Computed values

Crystal	System	Theory	Remark	ΔE of reaction with adsorbates at infinite separation [eV]
formation of CH2* and O* from HCHO* on the Ru(0001) slab with EtCp preadsorbed at a surface density of 1.9 nm⁻²	lateral cell area: 1.59 nm²	optB88-vdW//rev-vdW-DF2	not checked against measurements	-0.93
CH3NH2* dissociation to CH3NH* + H* at the (111) surface of molybdenum	-	optB88-vdW//rev-vdW-DF2	not checked against measurements	-0.68